Computed values

Crystal, Theory, Remark, Result
F-43m BP(110) on F-43m AlP(110), r2SCAN+rVV10 with HSE06 band edges, -, valence offset (film less substrate) 1.21 eV; conduction offset (film less substrate) 0.90 eV
vertical In2Se3-oct/MoTe2 heterostructure of monolayers, r2SCAN+rVV10, "unreliable, as it has next to no gap", binding energy 15.78 meV/Å²; spacing 3.647 Å; interface dipole 0.562 eV